First-principles data

GGA-PBE run on BaCaF4 (R-3m) finished: electron effective mass = 0.53 m₀
GGA-PBE run on L12 ScGa3, with the lattice vectors of ScAl3 finished: lowest optical-branch frequency at the BZ center (negative for an imaginary mode) = 127.2 cm^-1